First-principles data

[r2SCAN+rVV10] BCl3 adsorbed on a chlorinated α-Al2O3(0001) surface with 5.1 Cl per nm² in terminal sites and 5.1 OH per nm² in bridging sites, coverage 0.73 per nm², intact: net QTAIM charge of the adsorbate = 0.00 e, adsorption-induced vacuum level shift = -0.02 eV